Calculated properties

Formula & Symmetry & Theory & r2SCAN Reuss-averaged bulk modulus at 300 K [GPa] \\
\hline
TaAu$_2$ & I4/mmm, tetragonal & r2SCAN, Reuss's bound at 300 K & 171.2 \\
Re$_4$Os$_5$B & P$\bar{6}$m2, hexagonal & r2SCAN, Reuss's bound at 300 K & 397.0 \\
ScVCoB$_6$ & Pmma, orthorhombic & r2SCAN, Reuss's bound at 300 K & 240.4 \\